DFT results

With MACE-MPA-0+D3(BJ) (machine-learned potential), we obtain for InAlPAs (No. 25) a volume of 24.1 Å³/atom.
Calculations on NbCo3Al2 (P4/mmm) (at 20 GPa) with LDA yield a volume of 10.9 Å³/atom.
With HSE06, we obtain for Ga2Al2PAs3 (Fmm2) a volume of 22.2 Å³/atom.
With r²SCAN, we obtain for CsKSeS (No. 156) a volume of 38.2 Å³/atom.
With LAK, we obtain for MgYPdAg (No. 216) a volume of 21.2 Å³/atom.
With PBEsol, we obtain for TaNb$_2$Ge$_6$ (No. 21) a volume of 15.9 Å³/atom.
With AM05, we obtain for W$_2$AlC (No. 194) (-2.25% (10$\bar{1}$0) biaxial strain) a volume of 12.7 Å³/atom.
With r2SCANh, we obtain for Cu2BiAlOSe3 (P1) a volume of 20.5 Å³/atom.
With r²SCAN, we obtain for Cd3SSe2 (Immm) a volume of 22.1 Å³/atom.
With r²SCAN, we obtain for Cs$_3$KAg$_4$O$_4$ (No. 1) a volume of 28.9 Å³/atom.
With PBEsol, we obtain for Ag$_2$AlBTe$_2$Se$_2$ (No. 5) a volume of 23.9 Å³/atom.
Calculations on α-krypton(II) fluoride (No. 139) (pressure: 6 GPa) with rVV10 yield a volume of 15.0 Å³/atom.